First-principles data

| compound | symmetry | theory | result |
|---|---|---|---|
| Zn2InF8 (zinc indium fluoride) | P-1 | r2SCAN+rVV10 | elastic tensor component C45 0.3 GPa; elastic tensor component C46 3.1 GPa; elastic tensor component C56 0.7 GPa |
| La-Ir-Zn compound LaIrZn | Pnma | r2SCAN | elastic tensor component C11 145 GPa; elastic tensor component C12 81.6 GPa; elastic tensor component C13 69.6 GPa; elastic tensor component C22 139 GPa; elastic tensor component C23 98.8 GPa; elastic tensor component C33 140 GPa |
| CsTlTe2 (cesium thallium telluride) | I4/mcm | r2SCAN+rVV10 | volume 39.4 Å3/atom |
| CaY2S3 (calcium yttrium sulfide) | P-3m1 | r2SCAN | visible light transmittance of a 10 nm film 74 %; hyperbolic bandwidth 0.68 eV; average interband ε₂ between 800 and 2500 nm 13 |
| V-W-Mo compound V3WMo4 | P4/mmm | r2SCAN | imaginary part of the interband dielectric function at 0.5 eV 43; imaginary part of the interband dielectric function at 0.75 eV 34; imaginary part of the interband dielectric function at 1 eV 33; imaginary part of the interband dielectric function at 1.25 eV 35; imaginary part of the interband dielectric function at 1.5 eV 32; imaginary part of the interband dielectric function at 2 eV 25 |
| BaLa2IrO6(O2) | P2/m | r2SCAN | avg. Bader vol. (Ba) 22.4 Å^3; avg. Bader vol. (La) 17.2 Å^3; avg. Bader vol. (Ir) 10.5 Å^3; avg. Bader vol. (O) 12.1 Å^3 |
| Ce2ZrS5 (cerium zirconium sulfide) | Pnma | r2SCAN | shortest Zr–S bond length 2.56 Å; shortest Ce–S bond length 2.89 Å |
| MnInCr2O6 (manganese indium chromium oxide) | P1 | r2SCAN+U | Pugh ratio (K/G) 2.21; longitudinal sound velocity 7.46 km s⁻¹; sound velocity v_T (shear mode) 3.96 km s⁻¹; average speed of sound 4.43 km s⁻¹; Debye characteristic temperature 602 K; lower limit of lattice thermal conductivity 1.8 W m-1 K-1 |
| Ag2Se2O7 | P-1 | r2SCAN | elastic tensor component C11 67.9 GPa; elastic tensor component C12 33.4 GPa; elastic tensor component C13 30.3 GPa; elastic tensor component C22 53.7 GPa; elastic tensor component C23 28.0 GPa; elastic tensor component C33 58.0 GPa |
| TlBi2NiO6 (thallium bismuth nickel oxide) | R3 | HSE06 | calculated minimum direct band gap 1.18 eV; calculated band gap with SOC 0.81 eV |
| Pr-Cu-Ga compound PrCuGa3 | I4mm | r2SCAN | Ga 4p orbital occupancy per atom 2.2; occupied Ga 4p band centre relative to E_F -3.24 eV |
| Hf2BiAs (hafnium bismuth arsenide) | P63/mmc | r2SCAN | E_form -0.73 eV/atom |
| La5C2Cl9 | P-1 | HSE06 | calculated E_gap 2.41 eV |
| RaAcAgS3 (radium actinium silver sulfide) | C2/m | r2SCAN+rVV10 | m_e*[010] 0.27 mₑ; electron m* at 5° relative to the a–b plane normal 0.28 mₑ; electron effective mass m_e* at 5° from a 0.31 mₑ |
| Ca3Si2As4 | P21/c | r2SCAN shifted to the HSE06 gap | calculated absorption onset relative to the band gap 0.60 eV; photon energy at which the direct absorption coefficient reaches 10 μm⁻¹ 2.37 eV; α_direct at λ = 589 nm 2.0 per μm; η_max of an ideal 0.5 μm thick solar cell (direct transitions only) 15.3 % |
| CrVMo2O6 (chromium vanadium molybdenum oxide) | R3 | r2SCAN+U | elastic tensor component C15 0.6 GPa |